Simulation summary

[r²SCAN-D4//ωB97X-D3(BJ)] gas-phase dissociative electron attachment e⁻ + GeMe3(vinyl) → GeMe3⁻ + C2H3 (remark: not checked against measurements): thermochemical threshold energy at 0 K = 2.37 eV
[CCSD(T)//ωB97X-D3(BJ)] gas-phase dissociative ionization e⁻ + SiF3(NMe2) → SiF3 + NMe2⁺ + 2 e⁻ (remark: not checked against measurements; a ground state's spin is unsure; the ion is taken intact, though it has a lower isomer): thermochemical threshold energy at 0 K = 13.54 eV
[PBE0-D3(BJ)//ωB97X-D3(BJ)] gas-phase dissociative ionization e⁻ + Fe(OH)(Me-amd) → Fe(OH) + Me-amd⁺ (rearranged) + 2 e⁻, Me-amd: N,N'-dimethylacetamidinato (remark: not checked against measurements; a ground state's spin is unsure): thermochemical threshold energy at 0 K = 12.14 eV
[ωB97M-V//ωB97X-D3(BJ)] the gas-phase ion-pair formation e⁻ + PCl2(OtBu) → PCl2⁻ + OtBu⁺ (rearranged) + e⁻ (remark: not checked against measurements): thermochemical threshold energy at 0 K = 7.93 eV
[CCSD(T)//ωB97X-D3(BJ)] the gas-phase dissociative ionization e⁻ + InMe2(AsH3) → InMe2 + AsH3⁺ + 2 e⁻ (remark: not checked against measurements): thermochemical threshold energy at 0 K = 9.87 eV
[B2GP-PLYP-D3(BJ)//ωB97X-D3(BJ)] gas-phase electron-impact dissociative ionization e + MoClBr4 → MoClBr3⁺ + Br + 2e (remark: not checked against measurements): thermochemical threshold energy at 0 K = 9.73 eV
[ωB97M-V//ωB97X-D3(BJ)] gas-phase dissociative ionization e⁻ + Ru(allyl)(CO)3 → Ru(CO)3 + allyl⁺ + 2 e⁻ (remark: not checked against measurements): thermochemical threshold energy at 0 K = 10.70 eV
[B2GP-PLYP-D3(BJ)//ωB97X-D3(BJ)] the gas-phase dissociative electron attachment e⁻ + WHF4 → WHF3 + F⁻ (remark: not checked against measurements): thermochemical threshold energy at 0 K = 1.57 eV